Simulation summary

Q: What does r²SCAN on r²SCAN+rVV10 geometries give for a C atom (bonded to H, 2 C and Hf; one of 10 alike) of intact adsorbed HfCp2Cl2 on bare Mo(110) (coverage 0.89 per nm²) (remark: at best metastable, as a reacted form is lower)?
A: The ground-state partial charge on C from Bader analysis is -0.16 e and the range (max − min) of C 1s shifts over like atoms in the initial-state approximation is 0.14 eV.

Q: What does HSE06 on r²SCAN+rVV10 geometries give for layered hexagonal (held flat) ZnO (clamped to the wurtzite phase's (0001) plane at 0% biaxial strain) (remark: not checked against measurements)?
A: The highest occupied level with respect to that of the wurtzite film, using the anions for alignment is 0.20 eV and the energy of the lowest unoccupied state measured from the wurtzite film's, with the anions as the common reference is 0.50 eV.

Task: estimate the r²SCAN + SOC + a Boltzmann size-effect model result for delta-Pd₂Al₃ (no grain boundaries, completely diffuse surface scattering, orientation average) (remark: not checked against measurements; its bulk resistivity comes from a calculation that missed its lab check).
Answer: thin-film resistivity at 295 K and 5 nm thickness 20.2 micro-ohm cm, thin-film resistivity at 295 K and 10 nm thickness 13.9 micro-ohm cm, thin-film resistivity at 295 K and 20 nm thickness 10.3 micro-ohm cm and thin-film resistivity at 295 K and 50 nm thickness 7.95 micro-ohm cm

Q: What does harmonic transition-state theory on RPBE//rev-vdW-DF2 give for the reaction Ni(cyclo[C(CHCH3)CHCHCHCH])(EtCp)* → Ni(EtCp)* + cyclo[C(CHCH3)CHCHCHCH]* on Ni-terminated δ-Ni2Si(100) (axes b < a < c) (remark: the saddle has no imaginary mode on a rigid slab; the barrier may be too low, as DFT didn't follow the whole path)?
A: The base-10 logarithm of the forward reaction rate constant in s⁻¹ at 200 °C is 5.6, the base-10 logarithm of the forward reaction rate constant in s⁻¹ at 300 °C is 6.8, the base-10 logarithm of the forward reaction rate constant in s⁻¹ at 400 °C is 7.7 and the log10 of the reverse rate constant in s⁻¹ at 300 °C, per site at unit coverages is 2.7.

Task: estimate the HSE06 result for a F atom occupying a C lattice site (F(C)) in 4H-silicon carbide (4H polytype, charge 0, spin 1/2, on the quasi-cubic site of C, about Cs symmetry, nucleus: C with 4 Si at 1.87 to 1.89 Å, 4.4 Å from the atom with the most spin, mean of 2 alike).
Answer: ¹³C hyperfine tensor eigenvalue with the smallest absolute value 29.4 MHz, principal ¹³C hyperfine coupling constant of intermediate magnitude 29.4 MHz, principal ¹³C hyperfine coupling constant of largest magnitude 34.9 MHz and core-polarization contribution to the ¹³C isotropic hyperfine coupling constant -1.24 MHz

Task: estimate the ωB97X-D3(BJ) result for gaseous Ni(PH3)⁻ (doublet, anion of: (phosphine)nickel).
Answer: net atomic charge of nickel in the Hirshfeld scheme -0.76 e, phosphine ligand charge (Hirshfeld) -0.24 e, unpaired spin population on nickel from Hirshfeld analysis 1.02 and Hirshfeld spin population on the PH₃ ligand -0.02

Task: estimate the LAK + Boltzmann transport with a constant mean free path result for monoclinic BaIr₂Si₂ (space group P2₁/c) (r2SCAN-relaxed structure, b < c < a) (remark: not checked against measurements).
Answer: transverse orbital magnetoresistance ratio averaged over three axes for field times mean free path of 100 T nm 1.6 %, transverse orbital magnetoresistance ratio averaged over three axes for field times mean free path of 1000 T nm 51 %, longitudinal Lorentz-force magnetoresistance Δρ/ρ0 (three-axis mean, B × mean free path = 100 T nm) 0.84 % and longitudinal Lorentz-force magnetoresistance Δρ/ρ0 (three-axis mean, B × mean free path = 1000 T nm) 17 %

Q: What does r²SCAN+rVV10 give for the reaction Nb-O + H2O → Nb-OH + H-O of one molecule with one Nb-O bond in amorphous phase of Nb₂O₅ (at a typical Nb–O–Nb linkage of 163°, breaking bond 2 Å, target Nb bonded to 6 O, leaving O to 2 Nb) (remark: a learned potential made the glass; the attacked bond doesn't fully break)?
A: The calculated Γ-point band gap of the cell at the transition state is 3.19 eV and the calculated product-state energy gap of the cell at the Gamma point is 3.17 eV.

Q: What does harmonic transition-state theory on r²SCAN+rVV10//rev-vdW-DF2 give for the elementary step CoHCl* → CoCl* + H* at the Al/Co-terminated (110) surface of CoAl (remark: the same calculation in rev-vdW-DF2 missed its lab check on barriers; the energy of spin polarization is rev-vdW-DF2's; the program warned about an electronic state; may be too high, as its change with spin is borrowed; the slab's lower magnetic state isn't used)?
A: The base-10 logarithm of the forward reaction rate constant in s⁻¹ at 200 °C is 12.9, the base-10 logarithm of the forward reaction rate constant in s⁻¹ at 300 °C is 13.0, the base-10 logarithm of the forward reaction rate constant in s⁻¹ at 400 °C is 13.0 and the log10 of the reverse rate constant in s⁻¹ at 300 °C, per site at unit coverages is 9.7.

Task: estimate the HSE06 on r²SCAN geometries result for an O atom (bonded to 1 In and 2 Ga; 3.46 Å from the defect) at interstitial H (charge +1; as a hydroxyl; nearest metals Ga at 2.4 Å, In at 2.5 Å, Ga at 2.6 Å, In at 2.7 Å and Ga at 2.8 Å) in amorphous InGaO_x (In/Ga = 1/2) (remark: such values missed their lab check; a learned potential made the glass).
Answer: C_Q (e²qQ/h) of ¹⁷O 3.28 MHz

Q: What does transition-state theory on rev-vdW-DF2//r²SCAN+rVV10 give for the reaction Mo(CO)5* + H2 → MoH(CO)5* + H* (with that H on an atom that held the fragment) on TiN(111), with a full layer of O in the places of the next N, and H on one O in three, carrying the product of Mo(CO)6 → Mo(CO)5* + CO (0.93 nm² supercell, gas pressure 10 Pa) (remark: not checked against measurements; other bonds change too; the precursor's own reaction is doubtful; the product can fall back, so it assumes a further step that takes 1 s; the saddle may be that of another motion; with estimated vibrations)?
A: The log10 of the site-normalised net rate (s⁻¹) at 150 °C, parallel reactions not considered is -14.0, the log10 of the site-normalised net rate (s⁻¹) at 250 °C, parallel reactions not considered is -12.9, the log10 of the site-normalised net rate (s⁻¹) at 350 °C, parallel reactions not considered is -12.1 and the log10 of the site-normalised net rate (s⁻¹) at 450 °C, parallel reactions not considered is -11.6.

Task: estimate the r²SCAN+rVV10 result for one Kr atom in amorphous phase of Si₄O₅N₂ (at rest in the lowest-energy site of one cell, centered 2.86 Å from the nearest atom of the pristine glass, shortest contact Kr–O 2.96 Å) (remark: a learned potential made the glass).
Answer: highest harmonic vibrational wavenumber of the guest in the rigid glass 110 1/cm, 2nd highest guest harmonic frequency in the frozen-host approximation 80 1/cm and 3rd highest guest harmonic frequency in the frozen-host approximation 50 1/cm

Task: estimate the ωB97X-D3(BJ) result for the transition state of the gas-phase oxidative addition WCp2 + SiH2Cl2 → WH(SiHCl2)Cp2 (on the singlet surface) (remark: spin-contaminated).
Answer: magnitude of ν_imag 210 1/cm, Hirshfeld group charge Q of the atoms originating from the first reactant 0.10 e and magnitude of the net spin population on the first reactant's atoms 0.09

Task: estimate the HSE06 on r²SCAN geometries result for an In atom (bonded to 5 O; 3.04 Å from the defect) at an O vacancy (charge 0; the missing O was bonded to 2 In and 1 Ga; nearest metals Ga at 1.7 Å, In at 2.0 Å, In at 2.5 Å, Zn at 2.9 Å and In at 3.0 Å) in amorphous InGaZnO₄ cooled from the melt at 270 K/ps (remark: such values missed their lab check, which had only other elements; a learned potential made the glass; the sign means little, as η is near 1).
Answer: C_Q (e²qQ/h) of ¹¹⁵In -387 MHz

Task: estimate the r²SCAN+rVV10 result for a wurtzite-type AlN(0001) capacitor with N-terminated VN(111) electrodes at zero bias (8 cation planes thick, rock-salt VN strained to fit the film, abrupt single-domain model, at the interface that the polarization points toward) (remark: not checked against measurements; the electrode is strained by up to 5.6%; an electrode reconstructed).
Answer: distance between the film's outermost cation plane and the first electrode plane 1.81 Å, vertical buckling in the electrode's terminating layer at the interface 0.21 Å, Q_Bader/A of the electrode's nearer half -7.84 e/nm², average net charge on the film's outermost nitrogen atoms from Bader analysis -2.34 e and largest outward offset of the film's N from its terminal cation layer -0.54 Å

Q: What does r²SCAN ΔSCF give for an In atom (neighbours O at 2.09, 2.11, 2.15, 2.17 and 2.18 Å; nearest metal Zn at 2.99 Å) in amorphous In-Ga-Zn oxide (In:Ga:Zn = 2:1:2) (defect-free, quenched sample 3) (remark: not checked against measurements; a learned potential made the glass)?
A: The ΔBE(In 3d) relative to the In mean in the defect-free film is 0.05 eV.

Task: estimate the r²SCAN-D4/SMD//B3LYP-D4 with 12 explicit outer waters result for the solution-phase equilibrium [Ga(OH)₂(H₂O)₄]⁺ ⇄ [Ga(OH)₃(H₂O)₂] + H⁺ + H₂O (solvent: water) (remark: the same calculation in ωB97M-V/SMD missed its lab check; the method's mean absolute error on like measurements is 2.6 log units).
Answer: −log₁₀ Ka (T = 25 °C) 4.3

Task: estimate the RPBE//rev-vdW-DF2 result for the reaction CNC(CH2)NC* → CNCNC* + CH2* on Ni(111) (remark: not checked against measurements).
Answer: reaction energy relative to isolated adsorbed species, without coadsorbate interactions 2.09 eV

Task: estimate the r²SCAN ΔSCF on r²SCAN+rVV10 geometries result for a C atom (in C5HF6O2; bonded to 3 F and C; C-F 1.34 to 1.35 Å, C-C 1.55 Å) of reacted hexafluoroacetylacetone (enol) (split into C5HF6O2 (on Hf) and H (on O)) on clean (1̄11) face of HfO₂ in the monoclinic phase (adsorbate coverage of 0.76 per nm²) (remark: not checked against measurements; other products may be lower).
Answer: C 1s BE shift relative to the C site in gaseous H(hfac) with bonds to 3 F and C and heavy-atom neighbors at 1.32, 1.34, 1.35 and 1.54 Å -1.01 eV, initial-state part of the C 1s shift (relative to C bonded to 3 F and C in gaseous Hhfac, 1.32, 1.34, 1.35 and 1.54 Å from its heavy neighbours) 0.09 eV and final-state (screening) part of the C 1s shift (relative to C bonded to 3 F and C in gaseous Hhfac, 1.32, 1.34, 1.35 and 1.54 Å from its heavy neighbours) -1.10 eV

Task: estimate the r²SCAN+rVV10//rev-vdW-DF2 result for the elementary step SiF₃I* + * → SiF₂I* + F* on TaSi₂(101̄2) with Si termination (remark: the same calculation in rev-vdW-DF2 missed its lab check; a lower path, on which other bonds change too, may exist).
Answer: activation energy (Ea) relative to the adsorbed reactant state 0.82 eV and transition-state level on the energy profile, with the gas-phase reactant as zero 0.45 eV

Q: What does ωB97M-V//ωB97X-D3(BJ) give for the gas-phase dissociation IrHCl3 → IrHCl2 + Cl (remark: not checked against measurements)?
A: The D_0 is 2.34 eV.

Q: What does LAK ΔSCF on r²SCAN geometries give for an Al atom (bonded to 5 O at 1.76 to 2.00 Å; 2.2 Å from the defect's centre; 4.0 Å into the amorphous Al2O3 from the electrode's outer plane) at an O vacancy (3.9 Å into the amorphous Al2O3 from the electrode's outer plane) in a stack of amorphous Al₂O₃ capacitor with TiN(001) electrodes and 5.2 excess O atoms per nm² (remark: atoms' shifts narrowly missed their lab check; one small model of the interface; the stack has a lower, rebuilt form; the shift's zero is unsure by a few tenths of an eV; the frozen core made Al's shifts 12% off in test molecules)?
A: The Al 2p core-level shift (CLS) referenced to the average binding energy 3 to 5.5 Å from the metal in amorphous Al₂O₃ with the defect absent is 0.10 eV.

Task: estimate the r²SCAN+rVV10 result for the reaction Si-C + H2O → Si-OH + H-C of one molecule with one Si-C bond in amorphous hydrogenated silicon carbide (a-SiC:H) containing 42 at.% hydrogen (Si₄₀C₄₄H₆₀ model) (at a representative 1.86 Å Si–C bond, with the attacked Si coordinated by 1 H and 3 C, and the leaving C by 4 Si at 95°, 104° and 109° to that bond) (remark: the glass is a bond-switching model).
Answer: ZPE(pre-reaction complex) − ZPE(free molecule) − ZPE(empty glass) 0.08 eV, zero-point energy (ZPE) contribution to the transition state energy, referenced to the isolated molecule and the empty glass -0.02 eV and ZPE correction to ΔE_rxn (relative to the separated gas molecule and glass) 0.08 eV

Q: What does r²SCAN-D4//ωB97X-D3(BJ) give for the formation of the TiCl₃(CO)⁺/Cl⁻ ion pair in electron collisions with free TiCl₄(CO) molecules (remark: not checked against measurements)?
A: The thermochemical onset at 0 K is 7.88 eV.

Task: estimate the HISS result for V_O near the interface of m-HfO₂ (001) over amorphous SiO₂ (interface 1, depth 4.8 Å into a-SiO₂, 2 silicon neighbors) (remark: one site in one model; a metastable level in HSE06; the same calculation in HSE06 missed its lab check).
Answer: +2/+1 transition energy with respect to the valence-band top of monoclinic HfO₂ 2.44 eV and +1/0 transition energy with respect to the valence-band top of monoclinic HfO₂ 1.74 eV

Task: estimate the PBE0-D3(BJ)//ωB97X-D3(BJ) result for the gas-phase dissociative electron attachment e⁻ + AlH2(NEtMe2) → AlH2⁻ + NEtMe2 (remark: not checked against measurements).
Answer: thermochemical onset at 0 K 0.20 eV

Task: estimate the detailed balance with unit sticking on r²SCAN+rVV10//rev-vdW-DF2 result for SiCl₂I₂ on the Co/Si-terminated (100) surface of CoSi (remark: the same calculation in rev-vdW-DF2 missed its lab check on binding energies; an adsorbed state has a lower form, perhaps behind a barrier; the slab's lower magnetic state isn't used).
Answer: log10 of the thermal desorption rate constant k_des in s⁻¹ at 200 °C 1.1, log10 of the thermal desorption rate constant k_des in s⁻¹ at 300 °C 3.8 and log10 of the thermal desorption rate constant k_des in s⁻¹ at 400 °C 5.7

Task: estimate the HSE06 result for a F–vacancy defect pair (F(O)–V(O)) in monoclinic HZO (HfZrO₄) (space group Pc) (ordered alloy, ground-state structure in each charge state) (remark: not checked against measurements).
Answer: P_min (q = +1, EF at VBM), lowest principal value of the elastic dipole tensor Pij (P > 0 for expansion) -5.4 eV, second-largest principal value of the elastic dipole tensor Pij at q = +1 with the Fermi level at the valence band edge (positive sign for expansion) -2.8 eV and maximum eigenvalue of the elastic dipole tensor Pij for q = +1 and EF = E_VBM (positive = expansive) 3.0 eV

Task: estimate the r²SCAN+rVV10 result for the etch step (*O)2Si(OH)2 + H2O(g) + H2O(g) → (*O)Si(OH)3 + *OH + H2O(g) (H2O breaking the Si-O back bond, with a second H2O as the proton's relay; once the site has reacted with 1 H2O) on amorphous SiO₂ with a surface OH concentration of 4.1 × 10¹⁴ cm⁻² (four-coordinate Si site, Si-O = 1.61/1.63/1.63/1.63 Å in the initial state, 1.63 Å bond dissociates, 1.45 nm² periodic cell) (remark: one patch of a glass that a learned potential made; one site of one small amorphous model; the surface is metastable, as it has a lower form).
Answer: ΔE_ZPE, adsorbed reactant to TS -0.02 eV, zero-point energy correction to the TS energy with respect to the isolated reactants 0.20 eV, ΔZPE for co-adsorption of both molecules prior to reaction 0.23 eV and ZPVE term in ΔEr (sep. reactants → sep. products) 0.09 eV

Task: estimate the rev-vdW-DF2 result for atomic H coadsorbed with 9.7 preadsorbed O atoms per nm² on Ir(111) (A = 1.03 nm²) (remark: the layer rearranges into a higher form than its reference, and a lower one may exist; the search may have missed a lower arrangement of the layer).
Answer: smallest bond length between H of the adsorbate and Ir of the surface 1.60 Å

Task: estimate the scalar-relativistic r²SCAN result for a free pair of neutral chromium and cobalt atoms (lowest potential curve found, separated-atom asymptote set to zero) (remark: not checked against measurements; r2SCAN's free Co atom has a configuration that isn't the lowest in CCSD(T)).
Answer: pair interaction energy at an interatomic distance of 0.8 Å 169.4 eV, pair interaction energy at an interatomic distance of 0.9 Å 98.26 eV, pair interaction energy at an interatomic distance of 1 Å 56.47 eV, pair interaction energy at an interatomic distance of 1.1 Å 31.69 eV, pair interaction energy at an interatomic distance of 1.2 Å 17.35 eV and pair interaction energy at an interatomic distance of 1.3 Å 9.376 eV

Task: estimate the r²SCAN ΔSCF result for an O atom (neighbours Ga at 1.88 Å (which has 3 O), Ga at 1.93 Å (5 O), Ga at 1.98 Å (5 O), Ga at 2.27 Å (5 O); 2.89 Å from the defect) at interstitial H (charge -1; as H on metal; nearest metals Ga at 1.5 Å, Ga at 2.9 Å, Ga at 2.9 Å, Ga at 3.0 Å and Ga at 3.0 Å) in Ga₂O₃ (amorphous) (remark: not checked against measurements; a learned potential made the glass; usually not the lowest form at this charge; includes a lasting rearrangement of the glass; without the cell's charged background, about 0.2 eV higher per unit of positive charge).
Answer: ΔBE(O 1s) relative to the O mean in the defect-free film 0.58 eV